According to DFT-PBE, GaP (cell parameters taken from AlP) has a calculated lowest direct bandgap of 1.578 eV. Experimentally, unstrained GaP (sphalerite, F-43m) has a smallest direct gap of 2.9 eV. At the DFT-PBE level, Hf2SnGeO8 [Immm] (-2.4% biaxial strain in the (001) plane, other dimensions held) shows a calculated lowest direct bandgap of 2.300 eV.